DFT results

crystal  symmetry  case  theory  theoretical band gap [eV]
(100) ThCu₂Ge₂ surface  I4/mmm, No. 139  4.1 Å film  PBEsol  0.00